4H-CSi, Ga_Si defect, 4H polytype, charge 0, spin 1/2, on the hexagonal site of Si, about C1 symmetry, nucleus: C with 4 Si at 1.89 to 1.90 Å, 6.27 Å from the atom with the most spin / DFT-HSE06 / ¹³C isotropic hyperfine parameter a_iso 5.92 MHz / b(¹³C) (where A∥ = a + 2b) 7.53 MHz / atomic spin population (Voronoi partitioning) 0.066 electrons / s-projected spin magnetization within the atom's PAW sphere 0.002 electrons / p-projected spin magnetization within the atom's PAW sphere 0.042 electrons
amorphous Ga2O3, O atom (bonded to 3 Ga; 3.06 Å from the defect) at interstitial H (charge -1; as a hydroxyl; nearest metals Ga at 2.4 Å, Ga at 2.4 Å, Ga at 2.6 Å, Ga at 2.6 Å and Ga at 2.6 Å) / LAK on r²SCAN geometries (remark: such values missed their lab check; a learned potential made the glass; metals trap two of the electrons; includes a lasting rearrangement of the glass) / C_Q(¹⁷O) 5.75 MHz
amorphous indium-zinc oxide (1:2 In:Zn), Zn atom (bonded to 4 O at 1.90 to 2.20 Å), pristine structure from quench run 3 / LAK on r²SCAN geometries (remark: such values missed their lab check; a learned potential made the glass) / ⁶⁷Zn quadrupolar coupling constant C_Q -26.5 MHz
Al(CH3)3 adsorbed on Al/Sc-terminated Al3Sc(111) precovered with 2.5 Me-amd per nm², 2.03 nm² cell, Me-amd: N,N'-dimethylacetamidinate / RPBE//rev-vdW-DF2 (remark: the same calculation in rev-vdW-DF2 missed its lab check on clean surfaces; the layer rearranges into a higher form than its reference, and a lower one may exist) / E_ads (negative if bound) 0.40 eV
the gas-phase dissociation ScH(iPr)2 → Sc(iPr)2 + H / B2GP-PLYP-D3(BJ)//ωB97X-D3(BJ) (remark: not checked against measurements) / bond dissociation energy at 0 K 3.23 eV
clean Cu(100) surface, Si atom (in Cl3Si; bonded to 3 Cl, and to Cu of the surface) of reacted SiCl4 (split into Cl3Si (on Cu) and Cl (on Cu)), adsorbate coverage of 0.99 per nm² / r²SCAN on r²SCAN+rVV10 geometries (remark: other products may be lower) / ground-state Bader charge of Si 1.93 e / net Bader charge of the core-ionized silicon atom, core-hole charge included 1.26 e / gain in QTAIM electron population of the adsorbate due to the core hole (exaggerates the charge transfer) 0.95
bare monoclinic ZrO2(-111), C atom (bonded to 2 H, O and C; one of 4 alike) of intact adsorbed Si(OEt)4, coverage 0.75 per nm² / HSE06 ΔSCF on r²SCAN+rVV10 geometries (remark: not checked against measurements) / core-level C 1s binding-energy shift relative to C bonded to 2 H, O and C in gaseous Si(OEt)4 -0.30 eV
C (Fd-3m), Sn on C's site at the 90° Shockley partial, Burgers vector 1/6⟨112⟩, line along ⟨110⟩, glide plane (111), core structure: glide set, with the double-period reconstruction, one defect per 10.1 Å of line / HSE06 on r²SCAN geometries (remark: not checked against measurements) / thermodynamically stable defect charge state at the core, midgap Fermi level 0.00 e / equilibrium charge state q in the bulk for E_F = E_VBM + E_g/2 0.00 e / charge transition level ε(+1/0) at the dislocation core, relative to the bulk VBM 0.30 eV / charge transition level ε(0/-1) at the dislocation core, relative to the bulk VBM 3.30 eV
non-crystalline InGaZnO4, reaction Zn-O + NH3 → Zn-NH2 + H-O of one molecule with one Zn-O bond, at one 1.95 Å bond picked for a low transition state and for a low product, with the attacked Zn bonded to 4 O, and the leaving O to 2 Zn, 1 Ga and 1 In at angles of 90°, 104° and 157° to the bond / r²SCAN on r²SCAN+rVV10 geometries (remark: the same calculation in r2SCAN+rVV10 missed its lab check on reaction energies; a learned potential made the glass; other bonds change too; the search is unsure in glasses with a metal; the attacked bond doesn't fully break) / E(product) − E(empty glass) − E(free molecule) -0.07 eV
amorphous oxide with a metal composition of In:Ga:Zn = 3:1:1, O atom (bonded to 3 In and 1 Ga; 3.04 Å from the defect) at interstitial H (charge -1; as a hydroxyl; nearest metals Ga at 2.5 Å, In at 2.7 Å, Ga at 2.7 Å, In at 2.9 Å and Ga at 3.1 Å) / DFT-r2SCAN (remark: such values missed their lab check; a learned potential made the glass; it may ionize in a larger cell; metals trap two of the electrons, and in HSE06 such forms are almost never as stable as charge +1; includes a lasting rearrangement of the glass) / C_Q(¹⁷O) 1.85 MHz / quadrupolar asymmetry parameter η_Q 0.62
AlN(10-10), with one NH2 on each top Al and one H on each top N, reaction N-AlCl2* + NH3 + NH3 → N-AlCl(NH2)* + NH3·HCl (co-reactant's ligand exchange; following N-H* + AlCl3 → N-AlCl2* + HCl; the grafted Al is bonded to one N and two NH2 of the surface), 0.93 nm² cell / r²SCAN+rVV10 (remark: this method missed its lab check on barriers) / transition-state energy above the adsorbed reactants 0.90 eV / ΔE‡ relative to separated reactants -0.05 eV / reverse activation energy from an intermediate 0.87 eV
reaction Ti(N(CH3)2)3(Cp)* → Ti(N(CH3)2)2(Cp)* + N(CH3)2* on Si-terminated C54-TiSi2(111) precovered with 17.6 Ti per nm², lateral cell area: 1.82 nm² / harmonic transition-state theory on r²SCAN+rVV10//rev-vdW-DF2 (remark: the same calculation in rev-vdW-DF2 missed its lab check on clean surfaces' barriers; the surface itself rearranges; may be too fast, as any rise to the separated fragments isn't counted) / log10 of the reactive sticking coefficient at 300 °C 0.0
gas-phase protolysis Co(EtCp)2 + HCOOH → Co(EtCp)(HCOO) + EtCpH, EtCpH: 1-ethylcyclopentadiene / ωB97M-V//ωB97X-D3(BJ) (remark: this method missed its lab check on activation energies) / enthalpic barrier on the quartet potential energy surface at 298 K with respect to infinitely separated reactants 49.1 kJ/mol
amorphous Si2N2O surface bearing 1.7 NH2 groups, 3.4 OH groups and 3.4 NH groups per square nanometer, etch step (*N)(*O)2Si(NH2) + H2O(g) → (*N)(*O)2Si(OH) + NH3(g) (H2O replacing NH2), fourfold-coordinated Si, initially 1.63/1.64 Å from its O neighbors and 1.71/1.72 Å from its N neighbors, 1.71 Å bond dissociates, 1.18 nm² simulation cell / transition-state theory on HSE06-D3(BJ)//r²SCAN+rVV10 (remark: r2SCAN+rVV10 missed its lab check on barriers; its edge-sharing tetrahedra may be unusually reactive; one patch of a glass that a learned potential made; one site of one small amorphous model; the surface is metastable, as it has a lower form) / log10 of the rate of passage through the TS in s⁻¹ per free site from the gas-phase reactant at 1 Torr and 250 °C -4.1 / log10 of the rate of passage through the TS in s⁻¹ per free site from the gas-phase reactant at 1 Torr and 600 °C -1.8 / common logarithm of the rate coefficient in s⁻¹ for crossing the barrier from the adsorbed state at 25 °C -10.1 / common logarithm of the rate coefficient in s⁻¹ for crossing the barrier from the adsorbed state at 250 °C -0.2 / common logarithm of the rate coefficient in s⁻¹ for crossing the barrier from the adsorbed state at 600 °C 5.0
aqueous oxidation of the Ge-Ge bond of GeH3-GeH3 (a cluster model of germanium) by H2SO5, one-step oxidation mechanism, with 3 additional explicit waters, etchant as a preformed complex at 1 M / ωB97M-V/C-PCM//B3LYP-D4 (remark: this method missed its lab check; B3LYP-D4 and ωB97M-V disagree, so the saddle may be misplaced; probably too high, as this functional overestimates saddles with a long O-O bond; ωB97M-V's barriers for Ge and SiGe are far above those from measured etch rates) / largest free energy barrier at 25 °C measured from the reactants or any preceding minimum 167.3 kJ/mol / log10(k_Eyring/s⁻¹) per bond at 25 °C with 1 mol/L pre-associated etchant -16.5
transformation of CH3C(O)OOH plus GeF2(OH)(GeH3) into CH3COOH plus GeF2(OH)(OGeH3) under aqueous conditions, pure water as a continuum only, non-dissociated solutes at 1 mol/L / ωB97M-V/C-PCM//B3LYP-D4 (remark: checked against only a few measurements) / free-energy change ΔG from reactants to products at 25 °C -345.6 kJ/mol
Al3Y (P63/mmc), antisite disorder, long-range order parameter 0.75, where 1 is ordered and 0 random / r²SCAN on PBEsol geometries (remark: the lattice partly rebuilt itself on relaxing) / Fermi-level DOS per atom 0.40 states/(eV atom) / total energy per atom referenced to the perfect lattice 0.147 eV atom⁻¹
Al2Pt (Fm-3m, cubic), fluorite phase, compressive loading parallel to [110], uniaxial stress condition / DFT-r2SCAN (remark: not checked against measurements; in r2SCAN an instability sets in before the peak) / ideal compressive strength σ_c (first local maximum in true stress) 4.06 GPa / engineering compressive strain at the ideal compressive strength 7 % / ideal strength to Young's modulus ratio 0.033
gas-phase formation of TaH2(CH3)Cl2 and CH4 from TaH(CH3)2Cl2 and H2 by protonolysis / transition-state theory with Eckart tunneling on r²SCAN-D4//ωB97X-D3(BJ) (remark: the same calculation in ωB97M-V missed its lab check on rates) / log10 k at 100 °C (high-pressure limit, k in cm³ molecule⁻¹ s⁻¹) -24.7 / log10 k at 200 °C (high-pressure limit, k in cm³ molecule⁻¹ s⁻¹) -22.1 / log10 k at 300 °C (high-pressure limit, k in cm³ molecule⁻¹ s⁻¹) -20.4 / log10 k at 400 °C (high-pressure limit, k in cm³ molecule⁻¹ s⁻¹) -19.2
near-interface Ge dangling-bond defect backed by one Ge and two Si at SiO2 on relaxed Si0.5Ge0.5(001), 1.4 Å into the Si0.5Ge0.5 from interface 1, total charge 0, reaction: Ge• + HF → Ge-F + H / LC-ωPBE (remark: one path at one site in one model; the released atom ends up bonded, not free; not checked against measurements) / E_a (forward) 1.93 eV / activation energy for the reverse reaction, E_a,r 1.39 eV / reaction energy ΔE_r (E_FS − E_IS) 0.54 eV
amorphous In-Ga-Zn oxide (In:Ga:Zn = 2:1:2), O atom (bonded to 3 In and 1 Ga; 3.80 Å from the defect) at an O vacancy (charge 0; the missing O was bonded to 2 In and 1 Ga; nearest metals In at 1.5 Å, In at 2.0 Å, Ga at 2.1 Å, Ga at 3.2 Å and Zn at 3.4 Å) / DFT-r2SCAN (remark: such values missed their lab check; a learned potential made the glass) / C_Q(¹⁷O) 1.44 MHz / quadrupolar asymmetry parameter η_Q 0.23
manganese substituting for copper at the coincidence interface between Al-terminated θ-CuAl2(001) and N-terminated WC-type TaN(0001), A = 1.08 nm² per solute, coincidence lattice of 3:15 surface meshes, azimuthal rotation 15°, TaN strained by 0.1% and -3.7% / DFT-PBEsol (remark: the same calculation in r2SCAN missed its lab check; an idealized interface, with no sites tried inside the TaN; the fracture surfaces are metastable; the conductor would break within itself first) / change in ideal work of separation per segregant atom, Rice-Wang thermodynamic model, segregant on the CuAl2 fracture surface (negative if embrittling) 0.04 eV
clean Ir(111) surface, band of the symmetric N-C stretch of CH3 bonded to N (one mode per cell) at the reacting site after the step SiMe3* → SiMe2* + Me* (earlier: SiMe3(NMe2) dissociates at its bond to NMe2), A_cell = 1.0 nm² / DFT-PBEsol (remark: the product may have lower forms) / mean bond length ⟨r⟩ of the stretching bonds 1.463 Å
amorphous oxide with a metal composition of In:Ga:Zn = 3:1:2, In atom (bonded to 5 O; to 6 O without the defect; 2.06 Å from the defect) at an O vacancy with one H 2.1 Å away (charge -1; as H on metal; the missing O was bonded to 3 In; the metals nearest to the vacant site are In at 1.8 Å, In at 2.1 Å, In at 2.5 Å, In at 3.7 Å and In at 3.7 Å) / HSE06 on r²SCAN geometries (remark: such values missed their lab check, which had only other elements; a learned potential made the glass; the structure isn't a minimum in HSE06; it may ionize in a larger cell; metals trap two of the electrons, and in HSE06 such forms are almost never as stable as charge +1) / ¹¹⁵In NMR quadrupolar coupling parameter C_Q 277 MHz